Simulation summary

Task: estimate the ωB97M(2)//PBE0-D3(BJ) result for the gas-phase reaction P(OEt)3 + NH3 → P(NH2)(OEt)2 + EtOH (remark: not checked against measurements).
Answer: ΔH_rxn at 298 K 40.5 kJ/mol

Task: estimate the ωB97M-V//PBE0-D3(BJ) result for the gas-phase reaction SiCl2I2 → SiCl2 + I2 (remark: not checked against measurements).
Answer: ΔrH(298 K) 271.6 kJ/mol

Q: What does PBE0-D3(BJ)//ωB97X-D3(BJ) give for the gas-phase abstraction Sc(MeCp)3 + H → Sc(cyclo[C(CH2)CHCHCHCH])(MeCp)2 + H2 (remark: the same calculation in ωB97M-V missed its lab check on transition metals' reaction enthalpies)?
A: The ΔrH(298 K) is -82.9 kJ/mol.

Q: What does PW6B95-D3(BJ)//ωB97X-D3(BJ) give for the gas-phase reaction MoCl5 + cyclo[NHSiH2NHSiH2] → Mo(cyclo[NSiH2NHSiH2])Cl4 + HCl (second reactant: a molecular model of a silazane ring of two Si; surface modeled: silicon nitride) (remark: not checked against measurements; a structure keeps a stray imaginary mode)?
A: The ΔrH(298 K) is -47.7 kJ/mol.